Simulation summary

r²SCAN+rVV10 run on Sr-La-Bi compound SrLaBi in P4/nmm, no. 129 finished: mean interband ε″ (800–2500 nm) = 13
r²SCAN+U+rVV10 run on Na2CeMnCl8 in P2/m finished: average volume per atom = 25.8 Å³ per atom